First-principles data

Crystal; Space group; Case; Method; Remark; ⁶³Cu anisotropic hyperfine constant b (A∥ = a + 2b) [MHz]
monoclinic hafnium oxide; P21/c; Cu_i–Ba_Hf center, charge 0, spin 1/2, about C1 symmetry, nucleus: Cu with 4 O at 1.90 to 1.93 Å and 2 Hf at 2.55 to 2.56 Å, part of the defect and with the most spin; DD-PBE0 on HSE06 geometries; "transition-metal guests' couplings missed their lab check; the orbital term is left out, and may be large"; -248